DFT results

When He bound to the Si vacancy in cubic cobalt monosilicide (CoSi) [No. 198] (He next to 7 Co and 6 Si) is calculated with r2SCAN+rVV10 on rescaled r2SCAN geometries (remark: not checked against measurements), the binding energy of interstitial He to the vacancy (positive if they attract, without zero-point energy) is 4.05 eV and the binding energy of interstitial He to the vacancy (positive if they attract, with zero-point energy from r2SCAN) is 4.06 eV.

We ran RPBE on rescaled r2SCAN geometries on He trapped at a vacancy in Pd [Fm-3m] (He next to 12 Pd) (remark: not checked against measurements; run without spin, though r2SCAN would give the crystal moments) and found that its binding energy of interstitial He to the vacancy (positive if they attract, without zero-point energy) is 2.54 eV and its binding energy of interstitial He to the vacancy (positive if they attract, with zero-point energy from r2SCAN) is 2.56 eV.

When He bound to the Nb vacancy in tetragonal niobium trialuminide (NbAl₃) [No. 139] (He next to 12 Al) is calculated with PBEsol on rescaled r2SCAN geometries (remark: not checked against measurements), the binding energy of interstitial He to the vacancy (positive if they attract, without zero-point energy) is 2.73 eV and the binding energy of interstitial He to the vacancy (positive if they attract, with zero-point energy from r2SCAN) is 2.76 eV.